Sb for Si in plane 2 (site 4, with 1 Ni, 2 Ge and 2 Si as neighbours) at a contact of amorphous Ni0.50(Si,Ge)0.50 on Si0.5Ge0.5, sample 4 by r2SCAN (VASP, relaxed) => E<sub>seg</sub> (bulk → site) -0.98 eV, change in electron Schottky barrier height -0.205 eV, extra volume due to the impurity atom 11.0 Å³
O/Re(1 ML)/Pt/Au(111) (ε = +2.9%) by the mean of r2SCAN and BEEF-vdW => adsorption energy of atomic oxygen at 1/4 monolayer coverage -4.29 eV, differential adsorption energy of oxygen on going from 1/4 to 1/2 monolayer -2.67 eV, adsorption energy of oxygen on increasing the coverage from 1/2 to 1 ML -2.83 eV, ν(O–surface) at 1/4 ML coverage 369 cm^-1, energy to exchange the top two layers with adsorbed oxygen 1.0 eV/atom
O hopping along Si⁰-Si¹⁺-SiH2(for O) at a Si(111)/SiO2 interface, model E (entry 20: Si-Si 2.30 Å, Si-O-Si 127°) by PET-MAD (a learned potential) => net energy change on hopping 0.0237 eV, activation energy for migration 2.47 eV
Ru (11-23) GB (configuration 2) with a vacancy at its compressed site by LDA (CP2K, on a learned potential's structure) => specific GB resistivity γ 0.7597 fΩ m²
a (11-23) grain boundary in Ru with O for its tight atom by PET-MAD (a learned potential) => segregation energy normalized by the number of defects -0.192 eV, grain boundary energy 1.51 J/m², GB excess volume 0.778 Å
B substituting for Si on the film side of the interface between Si and amorphous Ti<sub>0.50</sub>Si<sub>0.50</sub> (sample 8, site 7, coordinated by 6 Ti and 2 Si) by HSE06 with spin–orbit coupling => E<sub>seg</sub> (bulk → site) -0.777 eV, change in electron Schottky barrier height -0.0968 eV
Σ27(115) CSL boundary in cobalt with Si substituted for the tightly packed Co atom by LDA (VASP) => segregation energy normalized by the number of defects -0.0261 eV
Ge diffusion via the O–Si⁴⁺–O path around site 4 (∠Si–O–Si = 128° and 177°) in Si(110)/SiO<sub>2</sub> interface model A at a strain of -9.0% by PET-MAD (a learned potential) => defect formation energy E<sub>form</sub>, taking the atom in crystalline silicon as the reference 4.50 eV, net energy change on hopping 0.097 eV
insertion reaction of Al(CH<sub>3</sub>) with the H<sub>3</sub>C–SiH<sub>3</sub> σ bond by HSE06 (PySCF) => insertion barrier relative to separated reactants 116.60 kJ/mol, energy change of the reaction -118.50 kJ/mol, singlet–triplet separation of the inserting reagent 180.08 kJ/mol
+5%-strained silver (111) surface with adsorbed O atoms by PET-MAD (a learned potential) => adsorption energy of atomic oxygen at 1/4 monolayer coverage -1.69 eV, differential adsorption energy of oxygen on going from 1/4 to 1/2 monolayer -0.573 eV, adsorption energy of oxygen on increasing the coverage from 1/2 to 1 ML 0.801 eV, ν(O–surface) at 1/4 ML coverage 295 cm^-1
P in a void of the film (site 1, with 3 Ti and 3 Si as neighbours) at a contact of amorphous Ti0.50Si0.50 on Si, sample 23 by a tunnelling model on r2SCAN (VASP, relaxed) => log10 of the specific contact resistance in Ω cm² -9.17
S_Ge defect at film site 15 of the a-Ti<sub>0.50</sub>(Si,Ge)0.50/Si<sub>0.5</sub>Ge<sub>0.5</sub> contact (coordinated by 5 Ti and 1 Ge, wide sample 7) by r²SCAN => extra volume due to the impurity atom 1.54 Å³, residual ΔE after dopant removal 0.0014 eV, abs(ΔV) remaining after removal of the dopant 0.14 Å³
substitutional B on Si site 1 (4 Si neighbors) in layer 3 of the a-Ti<sub>0.62</sub>(Si,Ge)0.38/Si<sub>0.5</sub>Ge<sub>0.5</sub> contact (sample 3) by a tunnelling model on r2SCAN (VASP, relaxed) => log10 of the specific contact resistance in Ω cm² -9.24
B migration in the +1 charge state along Si³⁺–O–Si⁴⁺ at the Si(001)/SiO<sub>2</sub> interface (model B, across site 1, Si–O–Si angle 123°) by HSE06 (VASP, on a learned potential's structure) => E<sub>f</sub> (relative to the atom in c-Si and the same-charge host) 1.62 eV, net energy change on hopping -0.904 eV
-4.9%-strained iron (110) surface with adsorbed O atoms by r2SCAN (our DFT code) (remark: may be unconverged) => work function change at 1/4 ML 0.11 eV
Σ9(221) GB in Mo (model 2) by PET-MAD (a learned potential, grain ang: 18, relaxed ang: 12) => grain boundary energy 2.08 J/m², GB excess volume 0.178 Å